formula & symmetry & case & method & remark & result \\
\hline
*HCHO → *HCO + *H on the Al/Ru-terminated RuAl(110) facet & - & - & rev-vdW-DF2 & this method missed its lab check & activation barrier relative to the adsorbed reactant 0.03 eV; transition-state energy relative to the gas-phase reactant -1.70 eV \\
4H-SiC & P63mc & Rh on Si's site, 4H polytype, charge -1, spin 1, on the hexagonal site of Si, about Cs symmetry, nucleus: Si with 4 C at 1.85 to 1.89 Å, 3.08 Å from the atom with the most spin, mean of 2 alike & PBEsol on HSE06 geometries & the ground state is unsure; the isotropic part lacks core polarization & isotropic HFCC of ²⁹Si -9.60 MHz; ²⁹Si anisotropic HFCC A_aniso (A∥ = A_iso + 2A_aniso) -0.38 MHz \\
InGaZnO4 in the amorphous phase & - & Zn atom (neighbours O at 1.89, 1.89 and 2.12 Å; H at 1.65 Å; nearest metal Ga at 2.89 Å; 1.65 Å from the defect) at an O vacancy holding one H (charge 0; as H on metal; the missing O was bonded to 2 Ga and 1 Zn; nearest metals Ga at 1.7 Å, Ga at 1.8 Å, Zn at 2.0 Å, Zn at 3.8 Å and In at 3.8 Å) & DFT (r2SCAN) & a learned potential made the glass; it may ionize in a larger cell; this form is never the stable one in HSE06 & spin-up minus spin-down s-electron count in the atomic PAW sphere 0.008 electrons; p-projected spin density integrated over the atomic PAW sphere 0.014 electrons; atomic d spin population ρd within the PAW radius 0.012 electrons \\
clean Rh(111) surface & - & gain peak (mostly the C-H stretch of CH3 bonded to two Rh; the higher in wavenumber of 2 such) in the infrared difference spectrum (after less before, reacting groups only, field normal to the surface, 20 cm-1 line width) of the step AlMe3 → AlMe2* + Me*, 1.0 nm² cell & r2SCAN+rVV10 & such values missed their lab check in r2SCAN+rVV10; the product may have lower forms & harm. freq. 2987 cm^-1 \\